[r²SCAN] Si dangling bond (backed by three O) with added O near the interface of SiO2 on the polar faces of 4H-SiC, a-SiO2, 4.6 Å from interface 1 with the Si-terminated (0001) face of 4H-SiC (remark: one site in one model; a lower structure may be missing; the passivant also bonds to other atoms; the same calculation in HSE06 missed its lab check): transition level above valence band of 4H-SiC (0/-1) = 0.10 eV